Computed values

Task: estimate the GGA-PBEsol result for C2SiTi in P3m1.
Answer: volume 12 Å³ per atom